Calculated properties

formula, space group, system, theory, remark, specific surface energy [J/m^2]
Au1 K1 Se1(010), "Cmcm, #63", 12.2 Å film, HSE06 hybrid DFT, -, 0.16
PtGe2 (platinum digermanide), "Pnnm, #58", "(110) face, 16.9 Å film", WC, doubtful: it includes the strain energy of another functional's geometry, 1.01
Bi1 K1 Te2(10-10), "R-3m, #166", 7.8 Å film, DFT (PBEsol), -, 0.40
Cr4 Mo3 V2(10-10), "P-3m1, #164", 3.6 Å film, r2SCAN meta-GGA, -, 3.22
Ag1 Ca1 La1 Te3(010), "P21/m, #11", 10.8 Å film, vdW-DF-cx, doubtful: it includes the strain energy of another functional's geometry, 0.86
Co1 Cu5 Pt4(001), "P-1, #2", 11.3 Å film, HSE06 hybrid DFT, doubtful: it includes the strain energy of another functional's geometry, 1.80
Ti5WRu6, Immm, "(001) surface, 12.9 Å film", PET-OMat-S (machine-learned potential), -, 2.29
Pd2 Se3(010), "Pbcn, #60", 6.5 Å film, DFT (PBEsol), -, 0.65
Pd6 Si1 Sn2(10-10), "P-62m, #189", 12.0 Å film, vdW-DF-cx, doubtful: it includes the strain energy of another functional's geometry, 1.57
Y3Cu4Zn2, C2/m, "(110) surface, 11.6 Å film", HSEsol, doubtful: it includes the strain energy of another functional's geometry, 1.36
Ca3 Cu4 Si2(010), "C2/m, #12", 4.0 Å film, AM05, doubtful: it includes the strain energy of another functional's geometry, 1.21
LaRhSiN, P4/nmm, "(100) surface, 7.9 Å film", r2SCAN meta-GGA, -, 1.60
Ge1 Ir1 Mn1 Ti1(110), "F-43m, #216", 10.5 Å film, DFT (PBEsol), -, 2.17
U2CrN3, Immm, "(010) surface, 3.7 Å film", DFT (PBEsol), -, 2.29
NbW2Mo4, I4mm, "(100) surface, 7.9 Å film", r²SCAN+SOC, doubtful: it includes the strain energy of another functional's geometry, 3.74
BaCuSi, P-6m2, "(11-20) surface, 6.2 Å film", PET-OMAD-S (machine-learned potential), -, 0.76